crystal	space group	system	theory	remark	result
Si(100)-(2×1), with one H on each dimer atom	-	C atom (in C2H5; bonded to 3 H and C) of reacted C2H4 (turned into C2H5 (with H from the slab, on Si)), coverage 0.85 per nm²	HSE06 ΔSCF on r²SCAN+rVV10 geometries	not checked against measurements; other products may be lower	C 1s core-level shift with respect to C bound to 2 H and another C in gaseous C<sub>2</sub>H<sub>4</sub> -1.51 eV
InGaZnO<sub>4</sub> in a low-density amorphous state at 5.53 g/cm³	-	In atom (neighbours O at 2.07, 2.14, 2.32 and 2.52 Å; H at 1.69 Å; nearest metal Zn at 3.17 Å; 1.69 Å from the defect) at an O vacancy holding two H (charge 0; as two H on metals; the missing O was bonded to 2 In and 2 Zn; nearest metals In at 2.0 Å, Zn at 2.2 Å, In at 2.3 Å, Zn at 2.5 Å and Zn at 3.5 Å)	r2SCAN meta-GGA	not checked against measurements; a learned potential made the glass; with the core hole its sign may differ	initial-state In 1s core-level binding energy shift relative to the In average in the defect-free film 0.19 eV; change in the atom's initial-state In 1s binding energy on introducing the defect -0.15 eV
hydrogen-occupied oxygen vacancy (one H) in a-In-Ga-Zn-O, metal atomic ratio In:Ga:Zn = 3:1:1	-	averaged over sites	DD-PBE0	a learned potential made the glass; not checked against measurements; leaves out sites that trap nothing, so probably too deep for the whole film; some of its traps are shallow in r2SCAN, and may ionise in a larger cell	(+1/-1) transition level below the conduction band -0.70 eV; E<sub>CBM</sub> − ε(+1/-1), with any energy-lowering hop made in each charge state -0.82 eV
the reaction MoI4* + Si* → MoI3* + SiI* on Si-terminated tetragonal MoSi2(112)	-	-	r²SCAN+rVV10//rev-vdW-DF2	the same calculation in rev-vdW-DF2 missed its lab check; a lower path, on which other bonds change too, may exist	ΔE‡ from the separately adsorbed reactants 1.22 eV
PtAl2	Fm-3m	fluorite-type structure, in tension along [111], other stresses relaxed	DFT (PBEsol)	-	true stress at 15% tensile strain 12.9 GPa
gaseous Os(OH)2	-	name: dihydroxoosmium	ωB97M-V//ωB97X-D3(BJ)	a ground state's spin is unsure; not a one-electron transition, so may not be a spectrum's first strong band	ΔE<sub>relax</sub> (cation, neutral geometry → cation geometry) -0.36 eV
bare anatase TiO2(101)	-	ordered monolayer of the thiol C4H10S (R-SH → RS* + H*, R = butyl, H* on a surface anion), 5.17 molecules per nm², 2 per cell	optB88-vdW on rev-vdW-DF2 geometries	this kind of calculation missed its lab check; such changes were mostly too negative; protons moved, so the layer isn't quite the equation's product	change in work function after coating, taken as the vacuum-level step with band bending neglected -1.39 eV
vacant O site in amorphous In–Ga oxide (In:Ga = 3:1)	-	independent structural model 1 with 180 atoms	HISS + transition-state theory with r²SCAN prefactors	a learned potential made the glass; not checked against measurements	log10 D (cm²/s) at 100 °C, q = +2 -21.0; log10 D (cm²/s) at 200 °C, q = +2 -17.0; log10 D (cm²/s) at 300 °C, q = +2 -14.4; log10 D (cm²/s) at 400 °C, q = +2 -12.6
elementary step CO_ads → C<sub>ads</sub> + O_ads at the Si-terminated CoSi<sub>2</sub>(111) surface	-	-	rev-vdW-DF2	this method missed its lab check; the surface itself rearranges; a much lower path may exist	activation energy from the adsorbed reactant 2.15 eV; apparent activation barrier, referenced to the gas-phase reactant 0.62 eV
adsorbate-free Co(0001) surface	-	ordered monolayer of the carboxylic acid C7H6O2 (R-COOH → RCOO* + ½ H2, R = phenyl), 3.17 molecules per square nanometre, with 1 in the computational cell	optB88-vdW on rev-vdW-DF2 geometries	not checked against measurements; uncertain by about 0.2 μB	change in slab spin moment due to the molecular overlayer (ferromagnetic state) -0.1 μB per molecule
interface between Si<sub>4</sub>O<sub>5</sub>N<sub>2</sub> and Si(001)	-	Si dangling bond (backed by three Si, a model of the Pb1 centre) near the interface, 1.0 Å into the Si from interface 2, total charge 0, reaction: Si-H + H2O → Si-OH + H2	r2SCAN meta-GGA	one path at one site in one model; the bonds that change differ from those named; not checked against measurements	barrier for the forward reaction 2.10 eV
[Hg(NH<sub>3</sub>)(H<sub>2</sub>O)<sub>5</sub>]²⁺ in aqueous solution	-	six-coordinate, distorted octahedral, singlet spin state	ωB97M-V/SMD//B3LYP-D4 with no outer waters	-	highest occupied orbital eigenvalue ε<sub>H</sub> -10.870 eV; lowest unoccupied molecular orbital (LUMO) energy (state may be diffuse) -0.110 eV; solvation free energy (continuum model) -886.3 kJ/mol; dipole moment μ about the centre of mass 7.63 D
a-InGaZnO (In:Ga:Zn = 2:2:1)	-	O atom (bonded to 4 In at 2.07 to 2.47 Å), defect-free, melt-quenched sample 1	HSE06 on r²SCAN geometries	such values missed their lab check; a learned potential made the glass; the sign means little, as η is near 1	electric quadrupole coupling constant C_Q of the O-17 nucleus 3.62 MHz
a stack of h-BN on monolayer WSe2	-	interface 2	r²SCAN+rVV10	the same calculation in HSE06 missed its lab check	valence band offset (VBM of monolayer WSe2 less that of h-BN) 1.11 eV; conduction band offset (CBM of h-BN less that of monolayer WSe2) 2.22 eV
amorphous In-Ga oxide (In:Ga = 2:1)	-	Ga atom (bonded to 4 O; 3.46 Å from the defect) at an O vacancy (charge 0; the missing O was bonded to 2 In and 1 Ga; nearest metals In at 1.5 Å, In at 1.8 Å, Ga at 1.9 Å, Ga at 3.5 Å and In at 3.6 Å)	r2SCAN meta-GGA	such values missed their lab check; a learned potential made the glass	nuclear quadrupole coupling constant C_Q of ⁷¹Ga -11.9 MHz; electric-field-gradient (EFG) asymmetry η 0.89
the reaction chd* → cyclo[CH2CHCHCHCHCH]* + H* on Ru(10-11)	-	chd: 1,3-cyclohexadiene	r²SCAN+rVV10//rev-vdW-DF2	the same calculation in rev-vdW-DF2 missed its lab check	activation energy from the adsorbed reactant 0.03 eV; apparent activation barrier, referenced to the gas-phase reactant -3.15 eV